First-principles data

With ωB97M-V//ωB97X-D3(BJ), we obtain for the protonolysis reaction Sn(CH3)4(g) + HCOOH(g) → Sn(HCOO)(CH3)3(g) + CH4(g) (remark: this method missed its lab check on activation energies) an activation enthalpy at 298 K relative to the separated reactants on the singlet surface of 98.7 kJ/mol. With PBE0-D3(BJ)//ωB97X-D3(BJ), we obtain for the gas-phase protolysis ZrCl4 + CH3C(O)OH → Zr(CH3C(O)O)Cl3 + HCl (remark: the same calculation in ωB97M-V missed its lab check on activation energies) an activation enthalpy at 298 K relative to the separated reactants on the singlet surface of -0.6 kJ/mol. Calculations on the protonolysis reaction SiF4(g) + HBr(g) → SiBrF3(g) + HF(g) with r2SCAN-D4//ωB97X-D3(BJ) (remark: the same calculation in ωB97M-V missed its lab check on activation energies) yield an activation enthalpy at 298 K relative to the separated reactants on the singlet surface of 144.9 kJ/mol. With CCSD(T)//ωB97X-D3(BJ), we obtain for the protonolysis reaction Mo(CH3O)F5(g) + CH3OH(g) → Mo(CH3O)2F4(g) + HF(g) (remark: the same calculation in ωB97M-V missed its lab check on activation energies; its basis overbinds saddles with such heavy atoms, so the barrier is probably too low) an activation enthalpy at 298 K relative to the separated reactants on the singlet surface of 31.4 kJ/mol.